Computed values

DFT-PBEsol predicts that AgScS2O8 [C2/m] has a formation energy of -1.81 eV atom⁻¹.

DFT-PBEsol gives Ru4Pd4Ni [I4/mmm] (on the lattice of Fe4Pd4Ni) a mean nearest-neighbour distance of 2.562 Å and an average distance from the Ru site to its 12 nearest neighbors of 2.619 Å.